When Y2InSn2 (P4/mbm, tetragonal) is calculated with GAM, the density of states within about 0.4 eV of the Fermi energy is 0.527 states/eV per atom.
We ran r²SCAN on Mg6ZnGa (C2/m, monoclinic) and found that its density of states within about 0.4 eV of the Fermi energy is 0.354 states/eV per atom.
We ran r²SCAN on V2W (I4/mmm, tetragonal) and found that its density of states within about 0.4 eV of the Fermi energy is 1.174 states/eV per atom.
We ran r²SCAN on ScMnAsO (P4/nmm, tetragonal) and found that its density of states within about 0.4 eV of the Fermi energy is 0.420 states/eV per atom, its electron spin polarization in an energy window around EF is -7.07 % and its maximum site-projected spin moment is 2.207 μ_B.